When tetragonal SnRuBa2O6 in P4/mmm is calculated with MACE-MPA-0 (machine-learned potential), the wavenumber of the lowest-lying optical phonon at the Brillouin zone centre (negative if imaginary) is 77.11 cm^-1.
When Al4AsP3 in P-43m (+1.5% biaxial strain in the (111) plane) is calculated with MACE-MPA-0 (machine-learned potential), the wavenumber of the lowest-lying optical phonon at the Brillouin zone centre (negative if imaginary) is 128.2 cm^-1.
When rhombohedral Ga2PBr in R3m is calculated with PET-OMAD-S+D3(BJ) (machine-learned potential), the wavenumber of the lowest-lying optical phonon at the Brillouin zone centre (negative if imaginary) is 41.61 cm^-1.
We ran Tersoff (force field) on orthorhombic ordered Ge0.125Si0.875 in Cmm2 (under 4.5 GPa) and found that its wavenumber of the lowest-lying optical phonon at the Brillouin zone centre (negative if imaginary) is 126.9 cm^-1.
When rhombohedral ordered ZnIn0.5Al1.5O4 in R-3m is calculated with SevenNet-0 (machine-learned potential), the wavenumber of the lowest-lying optical phonon at the Brillouin zone centre (negative if imaginary) is 123.6 cm^-1.
We ran PBE+D3(BJ) on CdI2-type stannic selenide (ε_[1-100] = -3%, uniaxial) and found that its wavenumber of the lowest-lying optical phonon at the Brillouin zone centre (negative if imaginary) is 121.2 cm^-1.
We ran MACE-MPA-0 (machine-learned potential) on monoclinic ordered Sn0.2Ge0.8Te in Cm and found that its wavenumber of the lowest-lying optical phonon at the Brillouin zone centre (negative if imaginary) is 40.32 cm^-1.
When a nanosheet of carbon is calculated with LCBOP (force field), the wavenumber of the lowest-lying optical phonon at the Brillouin zone centre (negative if imaginary) is 820.6 cm^-1.